Q: What does r²SCAN+D3(BJ) give for S_I in a sheet of TlCaTeI (1 in 9)?
A: The substitution energy E_sub is 1.87 eV.